DFT results

## HfTiSe4 [Imma], (110) surface, 5.2 Å film
r2SCAN meta-GGA results
E_vac − E_VBM: 5.84 eV

## Ca2SrTe3 [Immm, No. 71], (0 0 1) surface plane, 6.8 Å film
vdW-DF3-opt2 results
E_vac − E_VBM: 4.22 eV

## GaIn4N5 [Imm2, No. 44], (1 0 0) surface plane, 5.2 Å film
r2SCAN meta-GGA results
E_vac − E_VBM: 5.24 eV

## MgSr2S3 [P-3m1, No. 164], (10-10) surface plane, 10.5 Å film
r2SCAN meta-GGA results
E_vac − E_VBM: 4.52 eV

## ZnCdO2 [Cmc21, No. 36], (0 1 0) surface plane, 12.6 Å film
BEEF-vdW results
E_vac − E_VBM: 5.57 eV

## CoLaSb2 [P4/nmm, No. 129], (1 0 0) surface plane, 4.3 Å film
r2SCAN meta-GGA results
E_vac − E_VBM: 4.39 eV

## Al4InP2As3 [Imm2, No. 44], (1 0 0) surface plane, 4.0 Å film
PBEsol+D3(BJ) results
E_vac − E_VBM: 5.16 eV

## CaTlI3 [P21/m], sheet, 4 layers
r2SCAN+rVV10 results
E_vac − E_VBM: 6.14 eV